Simulation summary

bare Cu(111), surface Cu atom (bonded to 9 Cu, and to Al of the adsorbate; level with the adsorbate-free surface's top heavy atom; one of 3 alike) beside the adsorbed product of the step AlMe2* → AlMe* + Me* (earlier: AlMe3 monomer dissociates at its bond to Me), coverage 1.14 per nm² by r2SCAN+rVV10 (remark: the product may have lower forms) -> Cu-Cu bond length (min) 2.48 Å, longest Cu-Cu bond distance 2.57 Å, substrate–adsorbate bond distance d(Cu–Al) 2.40 Å